DFT results

According to HSE06, interstitial Pt in 3C-SiC (F-43m) (in the lowest form on its migration path) (remark: a rival form or path lies close; not checked against measurements) has a P_min (q = +2, EF at VBM), lowest principal value of the elastic dipole tensor Pij (P > 0 for expansion) of 26.2 eV, a P2 (principal elastic dipole components ordered P1 ≤ P2 ≤ P3, positive = expansive), q = +2, EF = E_VBM of 27.3 eV and a highest principal component of the elastic dipole tensor, P_max (charge state +2, Fermi level at the valence band maximum, positive for expansion of the host) of 46.5 eV.